When a neutral H interstitial in chalcopyrite LiInTe2 in I-42d (32-atom cell, from the pure elements) is calculated with DFT (LDA) (remark: doubtful: it includes the strain energy of another functional's geometry), the defect formation energy is 1.51 eV.
We ran PET-OMat-S (machine-learned potential) on germanium-site gallium (Ga_Ge) (site 2 of 2) in HfZrGe2O8 in I-4, No. 82 (substitution level 1/4) and found that its ΔE_sub is 1.41 eV.